First-principles data

When trirutile nickel antimonate is calculated with PET-OMat-S (machine-learned potential), the shear modulus (VRH average) is 77.45 GPa, the VRH-averaged elastic modulus E is 202.0 GPa, the elastic stiffness constant C11 is 202.9 GPa, the elastic stiffness constant C12 is 161.4 GPa, the elastic stiffness constant C13 is 118.2 GPa and the elastic stiffness constant C33 is 371.2 GPa.

When monoclinic ordered SnSi₂.₅Ge₀.₅C₃ [Cm] is calculated with PET-OMat-S (machine-learned potential), the shear modulus (VRH average) is 108.4 GPa, the VRH-averaged elastic modulus E is 262.8 GPa, the VRH Poisson's ratio is 0.212 and the theoretical Vickers hardness (Hv, empirical model) is 16.37 GPa.

We ran MACE-MPA-0 (machine-learned potential) on Zr3Co2RhCu3Si6 [F222] and found that its shear modulus (VRH average) is 79.56 GPa, its VRH-averaged elastic modulus E is 204.9 GPa, its ω_max(Γ) of the simulation cell is 447.0 cm⁻¹, its mixing enthalpy with respect to I4̄m2 ZrRhCuSi₂ and I4̄m2 ZrCoCuSi₂ is 2.985 meV per atom, its VRH Poisson's ratio is 0.288 and its polycrystalline P-wave velocity is 6.340 km/s.

We ran GGA-PBEsol on triclinic AuGaTe₃ [P1̄] and found that its shear modulus (VRH average) is 10.42 GPa, its VRH-averaged elastic modulus E is 26.78 GPa, its VRH Poisson's ratio is 0.286, its polycrystalline P-wave velocity is 2.155 km/s, its polycrystalline shear wave velocity is 1.180 km/s and its Debye temperature from elastic constants is 127.7 K.

We ran PET-MAD-S 1.6 (machine-learned potential) on orthorhombic LiPd₃Sr₃ [Cmcm] and found that its shear modulus (VRH average) is 18.68 GPa, its VRH-averaged elastic modulus E is 49.36 GPa, its ω_max(Γ) of the simulation cell is 353.1 cm⁻¹, its VRH Poisson's ratio is 0.322, its polycrystalline P-wave velocity is 3.580 km/s and its polycrystalline shear wave velocity is 1.836 km/s.

When tetragonal Ni₃Ti [I4/mmm] is calculated with MEAM (force field), the shear modulus (VRH average) is 80.74 GPa, the VRH-averaged elastic modulus E is 206.4 GPa, the elastic stiffness constant C11 is 242.0 GPa, the elastic stiffness constant C12 is 125.8 GPa, the elastic stiffness constant C13 is 101.2 GPa and the elastic stiffness constant C33 is 253.8 GPa.

We ran HSE on Hf4Ni4Al2SbAs [I-4] and found that its shear modulus (VRH average) is 86.97 GPa, its VRH-averaged elastic modulus E is 216.7 GPa, its mixing enthalpy with respect to I4̄2d Hf₂Ni₂AlSb and I4̄2d Hf₂Ni₂AlAs is 8.069 meV per atom, its VRH Poisson's ratio is 0.246, its polycrystalline P-wave velocity is 5.180 km/s and its polycrystalline shear wave velocity is 3.007 km/s.

We ran PET-MAD-S 1.6 (machine-learned potential) on tetragonal AgBiBrCs₂I₅ [I4mm] and found that its shear modulus (VRH average) is 8.14 GPa, its VRH-averaged elastic modulus E is 21.48 GPa, its ω_max(Γ) of the simulation cell is 136.3 cm⁻¹, its VRH Poisson's ratio is 0.319, its polycrystalline P-wave velocity is 2.470 km/s and its polycrystalline shear wave velocity is 1.274 km/s.

We ran EAM (force field) on tetragonal Co₄CuPt₅ [P4/mmm] and found that its shear modulus (VRH average) is 63.89 GPa, its VRH-averaged elastic modulus E is 175.2 GPa, its elastic stiffness constant C11 is 332.1 GPa, its elastic stiffness constant C12 is 158.2 GPa, its elastic stiffness constant C13 is 203.9 GPa and its elastic stiffness constant C33 is 252.4 GPa.

We ran PET-OMAD-S (machine-learned potential) on hexagonal GeSi₂Ti₃Zr₃ [P6̄2m] and found that its shear modulus (VRH average) is 67.34 GPa, its VRH-averaged elastic modulus E is 170.8 GPa, its elastic stiffness constant C11 is 213.5 GPa, its elastic stiffness constant C12 is 71.66 GPa, its elastic stiffness constant C13 is 93.17 GPa and its elastic stiffness constant C33 is 164.4 GPa.

We ran PET-OMat-S (machine-learned potential) on monoclinic Ba₂Sb₄Sn₂Sr [C2/m] and found that its shear modulus (VRH average) is 7.50 GPa, its VRH-averaged elastic modulus E is 20.34 GPa, its VRH Poisson's ratio is 0.356, its polycrystalline P-wave velocity is 2.472 km/s, its polycrystalline shear wave velocity is 1.170 km/s and its Debye temperature from elastic constants is 118.1 K.

When Ga7AlP2Sb6 [R3m] is calculated with GGA-PBEsol, the shear modulus (VRH average) is 32.35 GPa, the VRH-averaged elastic modulus E is 81.55 GPa, the elastic stiffness constant C11 is 103.0 GPa, the elastic stiffness constant C12 is 36.57 GPa and the elastic stiffness constant C13 is 28.90 GPa.

We ran HSE on trigonal BaBeHP [P3m1] and found that its shear modulus (VRH average) is 46.94 GPa, its VRH-averaged elastic modulus E is 112.5 GPa, its elastic stiffness constant C11 is 128.2 GPa, its elastic stiffness constant C12 is 27.44 GPa, its elastic stiffness constant C13 is 33.93 GPa and its elastic stiffness constant C33 is 113.0 GPa.

We ran PET-MAD-S 1.6 (machine-learned potential) on monoclinic Ag₂AuPt [C2/m] and found that its shear modulus (VRH average) is 33.27 GPa, its VRH-averaged elastic modulus E is 91.90 GPa, its VRH Poisson's ratio is 0.381, its polycrystalline P-wave velocity is 3.395 km/s, its polycrystalline shear wave velocity is 1.489 km/s and its Debye temperature from elastic constants is 195.4 K.

When rhombohedral ordered Ba₀.₅Sr₀.₂₅Ca₀.₂₅ [R3m] is calculated with SevenNet-l3i5 (machine-learned potential), the shear modulus (VRH average) is 5.88 GPa, the VRH-averaged elastic modulus E is 14.52 GPa, the elastic stiffness constant C11 is 16.71 GPa, the elastic stiffness constant C12 is 6.19 GPa, the elastic stiffness constant C13 is 3.59 GPa and the elastic stiffness constant C33 is 21.91 GPa.

We ran GGA-PBEsol on rhombohedral ordered In₀.₆Ga₀.₄As₀.₄Sb₀.₆ [R3m] and found that its shear modulus (VRH average) is 25.16 GPa, its VRH-averaged elastic modulus E is 64.72 GPa, its elastic stiffness constant C11 is 87.29 GPa, its elastic stiffness constant C12 is 34.46 GPa, its elastic stiffness constant C13 is 28.70 GPa and its elastic stiffness constant C33 is 96.08 GPa.